Ag2CdSnSe2Te2 (C2); PET-OMat-S (machine-learned potential); lowest q = 0 optical phonon frequency ν_opt (minus sign if imaginary): 31.09 cm-1